{"formula": "substitutional Ag on the Ti site 4.5 Å below the Si-terminated C49-TiSi2(021) surface", "case": "axes a < c < b", "xc": "rev-vdW-DF2", "remark": "this method missed its lab check on pure metals; the real surface would probably be partly covered by its own adatoms", "substitution energy of Ag for Ti relative to bulk Ag and bulk Ti [eV]": 4.12}
{"formula": "Ag-for-W substitution in amorphous W39Si23N38", "case": "mean over sites", "xc": "r²SCAN", "remark": "not checked against measurements; a learned potential made the glass", "E_sub (vs. bulk Ag and bulk W) [eV]": 1.20}
{"formula": "single Mg-for-Zr substitution 4.3 Å under the terminating Si plane of ZrSi2(021)", "case": "axes c < a < b", "xc": "RPBE on rescaled rev-vdW-DF2 geometries", "remark": "the same calculation in rev-vdW-DF2 missed its lab check on pure metals", "substitution energy of Mg for Zr relative to bulk Mg and bulk Zr [eV]": 3.09, "E_segr from a like site at 4.6 Å depth to this site (negative if exothermic) [eV]": 0.10}
{"formula": "substitutional Pd at a top-layer Al site of the Al-terminated Al3Ti(110) surface", "xc": "r2SCAN+rVV10 on rescaled rev-vdW-DF2 geometries", "remark": "the same calculation in rev-vdW-DF2 missed its lab check on pure metals", "substitution energy of Pd for Al relative to bulk Pd and bulk Al [eV]": -0.22, "E_segr from a like site at 5.4 Å depth to this site (negative if exothermic) [eV]": -0.12}
{"formula": "Bi-for-W substitution in amorphous W64B20N16", "case": "mean over sites", "xc": "RPBE on r2SCAN geometries", "remark": "not checked against measurements; a learned potential made the glass", "E_sub (vs. bulk Bi and bulk W) [eV]": 4.14}
{"formula": "Zr-doped Ru(10-11) (one substitutional dopant, site 0.3 Å below the surface)", "xc": "RPBE on rescaled rev-vdW-DF2 geometries", "remark": "the same calculation in rev-vdW-DF2 missed its lab check on pure metals", "substitution energy of Zr for Ru relative to bulk Zr and bulk Ru [eV]": -1.34, "E_segr from a like site at 4.4 Å depth to this site (negative if exothermic) [eV]": -0.95}
{"formula": "Pd in place of one Al atom in the top plane of the Al-terminated Al3Ta(110) surface", "xc": "r2SCAN+rVV10 on rescaled rev-vdW-DF2 geometries", "remark": "the same calculation in rev-vdW-DF2 missed its lab check on pure metals", "substitution energy of Pd for Al relative to bulk Pd and bulk Al [eV]": -0.14, "E_segr from a like site at 5.3 Å depth to this site (negative if exothermic) [eV]": -0.02}
{"formula": "Mg-for-Ti substitution in amorphous TiB2", "case": "mean over sites", "xc": "PBEsol on r2SCAN geometries", "remark": "not checked against measurements; a learned potential made the glass", "E_sub (vs. bulk Mg and bulk Ti) [eV]": 2.22}
{"formula": "Sb in place of one Si atom in the top plane of the Si/Ti-terminated TiSi(210) surface", "case": "axes b < c < a", "xc": "BEEF-vdW on rescaled rev-vdW-DF2 geometries", "remark": "the same calculation in rev-vdW-DF2 missed its lab check on pure metals", "energy change on replacing one silicon atom with antimony drawn from gaseous SbH3 less 3/2 H2, the removed atom going to solid silicon [eV]": -1.74, "E_segr from a like site at 5.0 Å depth to this site (negative if exothermic) [eV]": -2.41}
{"formula": "K-for-Ta substitution in amorphous Ta50C25N25", "case": "mean over sites", "xc": "PBEsol on r2SCAN geometries", "remark": "not checked against measurements; a learned potential made the glass", "E_sub (vs. bulk K and bulk Ta) [eV]": 4.85}
{"formula": "Au-for-Ta substitution in amorphous Ir45Ta55", "case": "mean over sites", "xc": "RPBE on r2SCAN geometries", "remark": "not checked against measurements; a learned potential made the glass; only 2 sites gave a value", "E_sub (vs. bulk Au and bulk Ta) [eV]": 0.92}
{"formula": "Sc-doped Ti(0001) (one substitutional dopant, site 4.5 Å below the surface)", "xc": "RPBE on rescaled rev-vdW-DF2 geometries", "remark": "the same calculation in rev-vdW-DF2 missed its lab check on pure metals; magnetic, but relaxed without spin", "substitution energy of Sc for Ti relative to bulk Sc and bulk Ti [eV]": 0.24}
{"formula": "single Nb-for-Al substitution 4.1 Å under the mixed Al–Co termination of CoAl(110)", "xc": "rev-vdW-DF2", "remark": "this method missed its lab check on pure metals", "substitution energy of Nb for Al relative to bulk Nb and bulk Al [eV]": 0.89}
{"formula": "Zr-for-W substitution in amorphous WSi2", "case": "mean over sites", "xc": "RPBE on r2SCAN geometries", "remark": "not checked against measurements; a learned potential made the glass", "E_sub (vs. bulk Zr and bulk W) [eV]": -0.47}
{"formula": "In-for-Ta substitution in amorphous Ru37Ta37N26", "case": "mean over sites", "xc": "r²SCAN", "remark": "not checked against measurements; a learned potential made the glass; only 2 sites gave a value", "E_sub (vs. bulk In and bulk Ta) [eV]": 2.64}
{"formula": "Pd_Ti point defect 4.2 Å beneath the Al-terminated (110) surface of γ-TiAl", "case": "indices of the four-atom cell", "xc": "rev-vdW-DF2", "remark": "this method missed its lab check on pure metals", "substitution energy of Pd for Ti relative to bulk Pd and bulk Ti [eV]": -0.39}
{"formula": "Pd-for-Ni substitution in amorphous Ni50Zr50", "case": "mean over sites", "xc": "r²SCAN", "remark": "not checked against measurements; a learned potential made the glass; only 2 sites gave a value", "E_sub (vs. bulk Pd and bulk Ni) [eV]": -0.39}
{"formula": "Pd-for-W substitution in amorphous Ta40W35Si25", "case": "mean over sites", "xc": "RPBE on r2SCAN geometries", "remark": "not checked against measurements; a learned potential made the glass; only 2 sites gave a value", "E_sub (vs. bulk Pd and bulk W) [eV]": -0.55}
{"formula": "substitutional Ag at the Ru site 2.1 Å below the Al/Ru-terminated RuAl(110) surface", "xc": "BEEF-vdW on rescaled rev-vdW-DF2 geometries", "remark": "the same calculation in rev-vdW-DF2 missed its lab check on pure metals", "substitution energy of Ag for Ru relative to bulk Ag and bulk Ru [eV]": 0.76, "E_segr from a like site at 4.2 Å depth to this site (negative if exothermic) [eV]": -0.09}
{"formula": "substitutional H at the Si site 1.6 Å below the Ni/Si-terminated NiSi(010) surface", "case": "axes b < a < c, H sits at the side of the vacancy, whose formation is included", "xc": "rev-vdW-DF2", "remark": "this method missed its lab check on pure metals; metastable, as a structure with a displaced host atom lies lower", "energy to substitute H for Si, with H from ½ H2(g) and Si returned to Si(s) [eV]": 1.51, "E_segr from a like site at 5.0 Å depth to this site (negative if exothermic) [eV]": -0.06}
{"formula": "Sn-for-W substitution in amorphous W36Si14N50", "case": "mean over sites", "xc": "r²SCAN", "remark": "not checked against measurements; a learned potential made the glass; the glass settled further at some sites", "E_sub (vs. bulk Sn and bulk W) [eV]": 1.57}
{"formula": "Y-for-Ta substitution in amorphous Ta50C25N25", "case": "mean over sites", "xc": "r²SCAN", "remark": "not checked against measurements; a learned potential made the glass", "E_sub (vs. bulk Y and bulk Ta) [eV]": 0.62}
{"formula": "Ga-for-Mo substitution in amorphous Mo2C", "case": "mean over sites", "xc": "PBEsol on r2SCAN geometries", "remark": "not checked against measurements; a learned potential made the glass", "E_sub (vs. bulk Ga and bulk Mo) [eV]": 0.42}
{"formula": "Si on W's site in amorphous W64B20N16", "case": "mean over sites", "xc": "RPBE on r2SCAN geometries", "remark": "not checked against measurements; a learned potential made the glass", "E_sub (vs. bulk Si and bulk W) [eV]": 0.40}
{"formula": "Ti on Ru's site in amorphous Ru50Ti50", "case": "mean over sites", "xc": "r²SCAN", "remark": "not checked against measurements; a learned potential made the glass", "E_sub (vs. bulk Ti and bulk Ru) [eV]": 0.20}
{"formula": "substitutional Mo on the Ta site 3.7 Å below the N-terminated ε-TaN(10-11) surface", "xc": "rev-vdW-DF2", "remark": "this method missed its lab check on pure metals", "substitution energy of Mo for Ta relative to bulk Mo and bulk Ta [eV]": 2.00}
{"formula": "Hf on Zr's site in amorphous Ni50Zr50", "case": "mean over sites", "xc": "PBEsol on r2SCAN geometries", "remark": "not checked against measurements; a learned potential made the glass; only 2 sites gave a value", "E_sub (vs. bulk Hf and bulk Zr) [eV]": -0.04}
{"formula": "Li-for-Nb substitution in amorphous Ni60Nb40", "case": "mean over sites", "xc": "PBEsol on r2SCAN geometries", "remark": "not checked against measurements; a learned potential made the glass; only 2 sites gave a value", "E_sub (vs. bulk Li and bulk Nb) [eV]": 0.89}
{"formula": "Zr-for-Nb substitution in amorphous NbN", "case": "mean over sites", "xc": "r²SCAN", "remark": "not checked against measurements; a learned potential made the glass", "E_sub (vs. bulk Zr and bulk Nb) [eV]": -1.07}
{"formula": "Bi on Ta's site in amorphous Ir45Ta55", "case": "mean over sites", "xc": "RPBE on r2SCAN geometries", "remark": "not checked against measurements; a learned potential made the glass; only 2 sites gave a value", "E_sub (vs. bulk Bi and bulk Ta) [eV]": 2.64}
{"formula": "Sb on Ni's site in amorphous Ni55W45", "case": "mean over sites", "xc": "RPBE on r2SCAN geometries", "remark": "not checked against measurements; a learned potential made the glass", "E_sub (vs. bulk Sb and bulk Ni) [eV]": 1.00}
{"formula": "MnP-type RhSi(011) slab with one H-for-Si substitution 4.2 Å from its Si-terminated surface", "case": "axes b < a < c, H sits at the side of the vacancy, whose formation is included", "xc": "rev-vdW-DF2", "remark": "this method missed its lab check on pure metals", "energy to substitute H for Si, with H from ½ H2(g) and Si returned to Si(s) [eV]": 2.58}